[PET-MAD-S 1.6 (machine-learned potential)] LiRhSe₂(101̄0) slab in #164, film 9.8 angstroms in thickness: surface energy = 0.79 J/m2
[PET-OMat-S (machine-learned potential)] 2H-MoS2 in P63/mmc, Ga substituting for Mo, 1 in 8 (remark: doubtful: it includes the strain energy of another functional's geometry): substitution energy = 4.26 eV
[r2SCAN meta-GGA] MoCu4 in I4/mmm: lattice constant a = 2.563 Å, lattice constant c = 18.73 Å, density = 9.450 g/cm³, mean distance to the nearest neighbour = 2.532 Å, shortest distance between two atoms = 2.518 Å
[DFT (PBEsol)] MnPt₂Se₆, two-dimensional crystal: theoretical widest gap near the Fermi level = 0.515 eV, theoretical gap between filled and empty levels = 0.515 eV
[r2SCAN meta-GGA] Co₃AuSn₂, film, in (101̄0) orientation,, approximately 11 Å thick, indexed in the ordered unit cell, with Bi on the outermost Sn sites (remark: doubtful): work function = 3.98 eV
[r2SCAN meta-GGA] ordered Hf₀.₅Zr₁.₅Au(1 1 0) slab in #99, film 9.2 angstroms in thickness: density of states within about 0.2 eV of the Fermi level = 1.316 states/eV per atom
[DFT (PBEsol)] CsKLaBiSe₄ in #10: transverse speed of sound in a polycrystal = 1.858 km/s, elastic Debye temperature = 192.5 K
[DFT (PBEsol)] Cu2GeO3 in Cc: bulk modulus = 75 GPa
[DFT-LDA] rutile MgF₂(1 0 1) slab, film 12.8 angstroms in thickness (remark: doubtful: it includes the strain energy of another functional's geometry): surface energy = 0.97 J/m2
[v2-sregTM] WMoC(101̄0) slab in #164, film 5.3 angstroms in thickness: theoretical band gap = 0.00 eV
[BEEF-vdW] ZrRh₂, film, in (100) orientation,, ~11 Å thick: work function = 4.09 eV
[DFT (PBEsol)] Zr₅CoSb₃ in #193, Zr-site Ta (17-fold site), 1 in every 20 substituted: density of states within about 0.4 eV of the Fermi level = 0.687 states/eV per atom
[MACE-MPA-0 (machine-learned potential)] Ba3Ta4O12 in Im-3m: bulk modulus = 174 GPa
[HISS] MgCd2ZnS4 in R3m, (11-20) surface, 4.0 Å film (remark: doubtful: it includes the strain energy of another functional's geometry): surface energy = 0.39 J/m2
[HSE06 hybrid DFT] ordered Hg₀.₅Zn₀.₅S(1 0 0) slab in #31, film 9.8 angstroms in thickness: theoretical band gap = 2.21 eV
[AM05] CoNiTe₄(0 1 0) slab in #12, film 5.7 angstroms in thickness (remark: doubtful: it includes the strain energy of another functional's geometry): surface energy = 0.80 J/m2